[revPBE] GaAl2N2As in #156 (remark: doubtful: it includes the strain energy of another functional's geometry): E_form = -0.35 eV atom⁻¹
[PBE+D3(BJ)] InBNAs in #187: softest optical mode frequency at q = 0 (negative if unstable) = -85.63 cm-1